compound	space group	system	theory	remark	result
Zn4Se2TeS	I-42m	(100) surface, 8.5 Å film	DFT-r2SCAN	-	nearest-neighbor distance averaged over all atoms 2.333 Å; z_max − z_min of the slab's atomic positions 6.417 Å; minimum nearest-neighbour distance 2.194 Å
(1 1 0) bcc Cr surface	-	d_slab = 8.0 Å	DFT-PBEsol	doubtful	nearest-neighbor distance averaged over all atoms 2.385 Å; z_max − z_min of the slab's atomic positions 5.860 Å; minimum nearest-neighbour distance 2.385 Å
(1 1 0) IrCoAl2 surface	Fm-3m	d_slab = 16.5 Å	DFT-PBEsol	-	nearest-neighbor distance averaged over all atoms 2.486 Å; z_max − z_min of the slab's atomic positions 14.68 Å; minimum nearest-neighbour distance 2.412 Å
(0 0 1) TeO2 surface	P4_32_12	d_slab = 5.6 Å	DFT-PBEsol	-	nearest-neighbor distance averaged over all atoms 1.907 Å; z_max − z_min of the slab's atomic positions 4.043 Å; minimum nearest-neighbour distance 1.848 Å
(0 0 1) TiSiGe surface	P2/c	d_slab = 6.0 Å	DFT-PBEsol	-	nearest-neighbor distance averaged over all atoms 2.501 Å; z_max − z_min of the slab's atomic positions 5.172 Å; minimum nearest-neighbour distance 2.445 Å
(0 1 0) TiMo3N2 surface	Imm2	d_slab = 4.2 Å	DFT-r2SCAN	-	nearest-neighbor distance averaged over all atoms 2.081 Å; z_max − z_min of the slab's atomic positions 2.584 Å; minimum nearest-neighbour distance 2.034 Å
brookite TiO2	Pbca	(010) surface, 4.6 Å film	DFT-PBEsol	-	nearest-neighbor distance averaged over all atoms 1.827 Å; z_max − z_min of the slab's atomic positions 3.926 Å; minimum nearest-neighbour distance 1.812 Å
(10-10) V3CN2 surface	P-3m1	d_slab = 5.1 Å	DFT-PBE	-	nearest-neighbor distance averaged over all atoms 1.873 Å; z_max − z_min of the slab's atomic positions 4.116 Å; minimum nearest-neighbour distance 1.811 Å
CdBiO2Cl	P2_1/m	2D form, 1 layer thick	PBE+D3(BJ)	-	nearest-neighbor distance averaged over all atoms 2.232 Å; thickness between the outermost atoms 6.053 Å; unit-cell parameter a 4.263 Å; b lattice parameter 7.512 Å
orthorhombic AgF2	-	2D form, thickness of 2 layers	PBE+D3(BJ)	-	nearest-neighbor distance averaged over all atoms 2.084 Å; thickness between the outermost atoms 4.540 Å; mean layer spacing 3.062 Å
(10-10) ZnTe surface	P6_422	d_slab = 9.9 Å	DFT-PBEsol	-	nearest-neighbor distance averaged over all atoms 2.603 Å; z_max − z_min of the slab's atomic positions 7.737 Å; minimum nearest-neighbour distance 2.555 Å
ordered PtS0.5Te0.5	R3m	2D form, thickness of 2 layers	PBE+D3(BJ)	-	nearest-neighbor distance averaged over all atoms 2.468 Å; thickness between the outermost atoms 10.29 Å; mean layer spacing 6.375 Å